Simulation summary

Within HSE06, the (Zr_{Ga}–Zn_{Ga}) defect complex in monoclinic Ga2O3 (charge +1, spin 1/2, on the Ga site with 4 O at a mean 1.84 Å and the Ga site with 6 O at a mean 2.00 Å, about C1 symmetry, nucleus: Ga with 4 O at 1.83 to 1.88 Å, 3.25 Å from the atom with the most spin) (remark: the isotropic part lacks core polarization) is found to have a ⁶⁹Ga isotropic hyperfine coupling of -29.1 MHz and a ⁶⁹Ga anisotropic hyperfine parameter b (A∥ = a + 2b) of 0.50 MHz.
Within HSE06, the (Va_{As}–Ga_{As}) defect complex in cubic GaAs (charge 0, spin 1/2, about C1 symmetry, nucleus: Ga with 3 As at 2.43 to 2.51 Å and 1 Ga at 2.48 Å, 2.48 Å from the atom with the most spin) (remark: the isotropic part lacks core polarization) is found to have a ⁶⁹Ga isotropic hyperfine coupling of 488 MHz and a ⁶⁹Ga anisotropic hyperfine parameter b (A∥ = a + 2b) of 38.7 MHz.
Within PBEsol on HSE06 geometries, Mo_{i} in wurtzite GaN (charge +1, spin 1/2, about C3v symmetry, nucleus: Ga with 4 N at 1.93 to 1.95 Å, 3.78 Å from the atom with the most spin, mean of 3 alike) (remark: the isotropic part lacks core polarization) is found to have a ⁶⁹Ga isotropic hyperfine coupling of 31.9 MHz and a ⁶⁹Ga anisotropic hyperfine parameter b (A∥ = a + 2b) of 2.08 MHz.